{"compound": "amorphous In-Ga-Zn oxide (In:Ga:Zn = 2:1:3)", "system": "O atom (bonded to 1 In and 2 Zn at 1.90 to 2.12 Å), defect-free, quenched sample 6", "method": "LAK on r2SCAN geometries", "remark": "such values missed their lab check; a learned potential made the glass", "oxygen-17 quadrupolar coupling C_Q [MHz]": 3.54}
{"compound": "amorphous In-Ga-Zn oxide (In:Ga:Zn = 3:2:1)", "system": "O atom (bonded to 2 In, 1 Ga and 1 Zn at 1.85 to 2.26 Å), defect-free, quenched sample 4", "method": "r2SCAN with semicore states", "remark": "such values missed their lab check; a learned potential made the glass", "oxygen-17 quadrupolar coupling C_Q [MHz]": -2.83}
{"compound": "a-In-Ga-O (cation ratio In:Ga = 1:5)", "system": "O atom (bonded to 1 In and 2 Ga; 3.20 Å from the defect) at an O vacancy (charge 0; the missing O was bonded to 1 In and 2 Ga; nearest metals Ga at 1.3 Å, Ga at 1.8 Å, In at 2.4 Å, Ga at 3.3 Å and Ga at 3.6 Å)", "method": "LAK on r2SCAN geometries", "remark": "such values missed their lab check; a learned potential made the glass", "oxygen-17 quadrupolar coupling C_Q [MHz]": 4.66}
{"compound": "amorphous In-Ga-Zn oxide (In:Ga:Zn = 1:4:1)", "system": "O atom (bonded to 1 In, 1 Ga and 1 Zn at 1.82 to 2.12 Å), defect-free, quenched sample 6", "method": "LAK on r2SCAN geometries", "remark": "such values missed their lab check; a learned potential made the glass; the sign means little, as η is near 1", "oxygen-17 quadrupolar coupling C_Q [MHz]": -4.14}
{"compound": "amorphous In-Ga-Zn-O (In:Ga:Zn = 2:1:2)", "system": "O atom (bonded to 3 In and 1 Zn; 3.77 Å from the defect) at interstitial H (charge +1; as a hydroxyl; nearest metals Zn at 2.5 Å, Zn at 2.6 Å, In at 2.8 Å, In at 2.8 Å and In at 3.2 Å)", "method": "LAK on r2SCAN geometries", "remark": "such values missed their lab check; a learned potential made the glass; includes a lasting rearrangement of the glass", "oxygen-17 quadrupolar coupling C_Q [MHz]": -2.50}
{"compound": "a-Ga-Zn-O (cation ratio Ga:Zn = 1:5)", "system": "O atom (bonded to 2 Ga and 2 Zn at 1.89 to 2.12 Å), defect-free, quenched sample 3", "method": "LAK on r2SCAN geometries", "remark": "such values missed their lab check; a learned potential made the glass; the sign means little, as η is near 1", "oxygen-17 quadrupolar coupling C_Q [MHz]": -2.07}
{"compound": "amorphous In-Ga-Zn-O (In:Ga:Zn = 3:1:1)", "system": "O atom (bonded to 2 Ga and 1 Zn at 1.84 to 1.96 Å), defect-free, quenched sample 6", "method": "r2SCAN with semicore states", "remark": "such values missed their lab check; a learned potential made the glass", "oxygen-17 quadrupolar coupling C_Q [MHz]": 6.01}
{"compound": "amorphous Ga-Zn oxide (Ga:Zn = 1:1)", "system": "O atom (bonded to 2 Ga and 1 Zn; 3.49 Å from the defect) at an O vacancy holding one H (charge +1; as H on metal; the missing O was bonded to 1 Ga and 2 Zn; nearest metals Zn at 1.7 Å, Zn at 2.0 Å, Ga at 2.9 Å, Ga at 3.0 Å and Ga at 3.4 Å)", "method": "r²SCAN", "remark": "such values missed their lab check; a learned potential made the glass", "oxygen-17 quadrupolar coupling C_Q [MHz]": 4.62, "asymmetry parameter η of the electric field gradient tensor": 0.77}
{"compound": "a-In-Zn-O (cation ratio In:Zn = 5:1)", "system": "O atom (bonded to 2 In and 1 Zn; to 3 In and 1 Zn without the defect; 2.44 Å from the defect) at interstitial H (charge -1; as H on metal; nearest metals In at 1.9 Å, In at 2.0 Å, Zn at 2.7 Å, In at 2.9 Å and In at 3.5 Å)", "method": "HSE06 on r2SCAN geometries", "remark": "such values missed their lab check; a learned potential made the glass; usually not the lowest form at this charge; includes a lasting rearrangement of the glass; the sign means little, as η is near 1", "oxygen-17 quadrupolar coupling C_Q [MHz]": 3.17}
{"compound": "a-In-Ga-O (cation ratio In:Ga = 1:2)", "system": "O atom (bonded to 2 In and 1 Ga; 2.92 Å from the defect) at an O vacancy (charge +2; the missing O was bonded to 1 In and 2 Ga; nearest metals Ga at 2.1 Å, Ga at 2.4 Å, Ga at 2.8 Å, In at 3.2 Å and Ga at 3.4 Å)", "method": "r²SCAN", "remark": "such values missed their lab check; a learned potential made the glass; includes a lasting rearrangement of the glass", "oxygen-17 quadrupolar coupling C_Q [MHz]": 5.08, "asymmetry parameter η of the electric field gradient tensor": 0.30}
{"compound": "amorphous In-Zn oxide (In:Zn = 2:1)", "system": "O atom (bonded to 2 In and 2 Zn; 3.35 Å from the defect) at interstitial H (charge +1; as a hydroxyl; nearest metals In at 2.6 Å, In at 2.7 Å, In at 2.7 Å, Zn at 2.8 Å and In at 2.9 Å)", "method": "LAK on r2SCAN geometries", "remark": "such values missed their lab check; a learned potential made the glass; includes a lasting rearrangement of the glass", "oxygen-17 quadrupolar coupling C_Q [MHz]": 3.16}
{"compound": "a-Ga-Zn-O (cation ratio Ga:Zn = 5:1)", "system": "O atom (bonded to 3 Ga; 3.78 Å from the defect) at an O vacancy (charge +2; the missing O was bonded to 2 Ga and 1 Zn; nearest metals Ga at 2.1 Å, Ga at 2.5 Å, Zn at 2.6 Å, Ga at 2.9 Å and Ga at 3.3 Å)", "method": "LAK on r2SCAN geometries", "remark": "such values missed their lab check; a learned potential made the glass; includes a lasting rearrangement of the glass; the sign means little, as η is near 1", "oxygen-17 quadrupolar coupling C_Q [MHz]": 3.92}